First-principles data

We ran r²SCAN on Ge3 Ir1 [Im-3, cubic] and found that its total magnetic moment per atom is 0.0 Bohr magnetons per atom.
When Ca6Ag4Zn3 [Cmmm] is calculated with r²SCAN, the total magnetic moment per atom is 0.0 Bohr magnetons per atom.
When B2 Mn1 W2 [Immm, orthorhombic] is calculated with r²SCAN, the total magnetic moment per atom is 0.4 Bohr magnetons per atom.
We ran r²SCAN on Al1 F6 Rb1 Tl2 [Fm-3m, cubic] and found that its total magnetic moment per atom is 0.0 Bohr magnetons per atom.
We ran r²SCAN on Cd5 Gd1 Pt2 [Pmmn, orthorhombic] and found that its total magnetic moment per atom is 0.0 Bohr magnetons per atom.
When Cu3 S8 Ti3 [R-3m, rhombohedral] is calculated with GGA-PBEsol, the total magnetic moment per atom is 0.0 Bohr magnetons per atom.
When B2 Hf2 Ir5 Li1 [P4/mbm, tetragonal] is calculated with GGA-PBE, the total magnetic moment per atom is 0.0 Bohr magnetons per atom.
We ran r2SCAN+rVV10 on Bi1 Br6 Cs2 Tl1 [I4/m, tetragonal] and found that its total magnetic moment per atom is 0.0 Bohr magnetons per atom.
When Ir1 Pt2 Sc3 Sn3 [P-62m, hexagonal] is calculated with r²SCAN, the total magnetic moment per atom is 0.0 Bohr magnetons per atom.
We ran r2SCAN+rVV10 on Cu1 K1 Se4 Ti2 [R-3m, rhombohedral] (remark: the magnetic order is undecided) and found that its total magnetic moment per atom is 0.0 Bohr magnetons per atom.
When Ba1 F4 Po1 [I4/mcm, tetragonal] is calculated with r²SCAN, the total magnetic moment per atom is 0.0 Bohr magnetons per atom.
When Ag2 F9 Rb2 [Cm, monoclinic] is calculated with r²SCAN (remark: the magnetic order is undecided), the total magnetic moment per atom is 0.1 Bohr magnetons per atom.